Within PET-MAD-S 1.6 (machine-learned potential), Ag6HgGa [P4/mmm] (remark: without LO-TO splitting) is found to have a highest Γ-point phonon frequency of 153 cm⁻¹.

Within PET-OMat-S (machine-learned potential), W3MoCu2Ru10 [P4/mmm] (remark: without LO-TO splitting) is found to have a highest Γ-point phonon frequency of 224 cm⁻¹.

Bi4Zr3O12 [I4/mmm] was studied in MACE-MPA-0+D3(BJ) (machine-learned potential) (remark: without LO-TO splitting), where its highest Γ-point phonon frequency equals 696 cm⁻¹.

Within DFT (PBEsol), ordered Cd0.5Zn0.5BeS2 [P3m1] (remark: without LO-TO splitting) is found to have a highest Γ-point phonon frequency of 618 cm⁻¹.

AgLiWO4 [I-4] was studied in DFT (PBEsol) (remark: without LO-TO splitting), where its highest Γ-point phonon frequency equals 901 cm⁻¹.

Within DFT-LDA, Ni2GeS4 [Fd-3m] (remark: without LO-TO splitting) is found to have a highest Γ-point phonon frequency of 359 cm⁻¹.

IrTl2SbO8 [Cmmm] was studied in MACE-MPA-0 (machine-learned potential) (remark: without LO-TO splitting), where its highest Γ-point phonon frequency equals 628 cm⁻¹.

Mg2HfPb [P4/mmm] was studied in HSE06 hybrid DFT (remark: without LO-TO splitting), where its highest Γ-point phonon frequency equals 262 cm⁻¹.